Simulation summary

With PET-OMat-S (machine-learned potential), we obtain for Ga2Te5 (space group I4/m) an incompressibility of 15 GPa.
Calculations on triclinic AgBaF₅ (space group P1̄) with SevenNet-l3i5 (machine-learned potential) yield an incompressibility of 14 GPa.